Formula	Space group	Case	experiment	Theory	E_vac − EF [eV]
Nb4AlC3	P63/mmc	(10-10) surface, ending in Nb2AlC2 over Nb4C2	-	DFT (r2SCAN)	4.29
cubic CuNiCr4Se8(100) slab	No. 216	terminated by Cu over Cr2Se4	-	DFT (r2SCAN)	5.35
tetragonal Ta3Ga2(110) slab	No. 127	terminated by Ta2Ga2 over Ga	-	DFT (r2SCAN)	4.58
Zr2Rh	I4/mcm	(110) surface, ending in half a plane of Zr over Zr	-	DFT (r2SCAN)	3.42
hexagonal FeNb3S6(10-11) slab	No. 182	terminated by S over Nb, S, S, Nb, S and Fe	-	DFT (r2SCAN)	4.51
cubic AlCr2Se4(100) slab	No. 227	terminated by a half-occupied layer of Al over Cr2Se4	-	DFT (r2SCAN)	4.82
cubic Al3TiN4(210) slab	No. 221	terminated by AlN (out of AlTiN2) over Al2N2	-	DFT (r2SCAN)	3.25
orthorhombic Ni3Ge2(100) slab	No. 51	terminated by a half-occupied layer of NiGe2 over 2 Ni	-	DFT (r2SCAN)	4.54
triclinic GeVTe3(01-2) slab	No. 2	terminated by Te over Ge	-	r2SCAN+rVV10	4.96
tetragonal FeCo2Al3(100) slab	No. 123	terminated by FeCo2 over 3 Al	-	DFT (r2SCAN)	4.33
tetragonal YSc4Zn5(100) slab	No. 123	terminated by 5 Zn over YSc4	-	DFT (r2SCAN)	4.24
orthorhombic SrRuO3(001) slab	No. 20	terminated by O over Ru	SrRuO3 (Pnma): work function 5.3 eV	DFT (r2SCAN)	5.47